Computed values

optB88-vdW on rev-vdW-DF2 geometries gives an ordered monolayer of C6H6O (R-OH → RO* + H*, R = phenyl, H* on a surface anion) on pristine (110) surface of rutile SnO2 (remark: not checked against measurements; sensitive to the slab's thickness; a small difference, which magnifies errors) a ΔE_rxn per additional molecule for a coverage change from 2.33 to 3.11 nm⁻² (exothermic if negative) of -1.5 eV and a ΔE_rxn per additional molecule for a coverage change from 3.11 to 4.66 nm⁻² (exothermic if negative) of -1.4 eV.
BEEF-vdW on rev-vdW-DF2 geometries gives an ordered monolayer of the aminosilane C16H37NSi (O-H* + R-SiMe2(NMe2) → O-SiMe2R* + HNMe2, R = dodecyl) on fully OH-capped 4H-SiC(0001) surface, one OH per topmost Si (remark: not checked against measurements; on the hexagonally stacked one of this polytype's two terraces; a small difference, which magnifies errors; at one density or more, the reference surface relaxed to a lower form) a ΔE_rxn per additional molecule for a coverage change from 2.44 to 3.05 nm⁻² (exothermic if negative) of -0.6 eV.
BEEF-vdW on rev-vdW-DF2 geometries predicts that an ordered monolayer of the carboxylic acid C13H23F3O2 (R-COOH → RCOO* + ½ H2, R = 12,12,12-trifluorododecyl) on bare (100)-oriented TiN surface (remark: not checked against measurements; a small difference, which magnifies errors) has a ΔE_rxn per additional molecule for a coverage change from 3.20 to 3.74 nm⁻² (exothermic if negative) of -2.8 eV and a ΔE_rxn per additional molecule for a coverage change from 3.74 to 4.48 nm⁻² (exothermic if negative) of -3.1 eV.
rev-vdW-DF2 predicts that an ordered monolayer of the carboxylic acid C11H5F17O2 (R-COOH → RCOO* + ½ H2, R = 1H,1H,2H,2H-perfluorodecyl) on bare (110)-oriented RuAl surface (remark: not checked against measurements; r2SCAN+rVV10's magnetism here may be an artefact; a small difference, which magnifies errors) has a ΔE_rxn per additional molecule for a coverage change from 2.28 to 2.66 nm⁻² (exothermic if negative) of -2.6 eV and a ΔE_rxn per additional molecule for a coverage change from 2.66 to 3.19 nm⁻² (exothermic if negative) of -1.6 eV.